| Compound | System | Functional | Remark | Mean cation Bader charge in cation layer 1 (counted from the polarization's positive face) [e] | Mean cation Bader charge in cation layer 2 (counted from the polarization's positive face) [e] | Mean cation Bader charge in cation layer 3 (counted from the polarization's positive face) [e] | Mean cation Bader charge in cation layer 4 (counted from the polarization's positive face) [e] | Mean cation Bader charge in cation layer 5 (counted from the polarization's positive face) [e] | Mean cation Bader charge in cation layer 6 (counted from the polarization's positive face) [e] |
|---|---|---|---|---|---|---|---|---|---|
| unsupported 6-cation-layer (001) slab cleaved from ferroelectric o-Hf0.5Zr0.5O2 (Pca21) | polar axis c, Hf and Zr in alternate planes, with 4 H2O taken up on each face per 26 Å² cell, faces named by its polarization as cut | r2SCAN+rVV10 | not checked against measurements; the film left that phase as it relaxed, and what it became depends on the search | 2.69 | 2.67 | 2.66 | 2.66 | 2.67 | 2.69 |